DFT results

P diffusion along the (11-23)[1-100] symmetric tilt grain boundary in hcp Ru
functional: DFT (PBEsol)
remark: the same calculation in r2SCAN missed its lab check
segregation energy from its most stable site in bulk Ru (negative if bound): -1.69 eV

Al diffusion along the coincidence interface of Ru(0001) with O-terminated α-quartz SiO2(0001), surface cell ratio 13:4, misorientation 13.9°, ε1 = -0.9% and ε2 = -0.9% in SiO2
functional: DFT (PBEsol)
remark: the same calculation in r2SCAN missed its lab check; an idealized interface
segregation energy from its most stable site in bulk Ru (negative if bound): -2.70 eV